Crystal  Symmetry  Method  Result  expt.
α-AgGaO2  R-3m  HSE  calculated Eg 2.05 eV  band gap = 2.38 eV (α, delafossite)
rhombohedral Al₄CdSb₄S  R3m  r²SCAN+rVV10  magnetic moment 0.00 Bohr magnetons per atom  -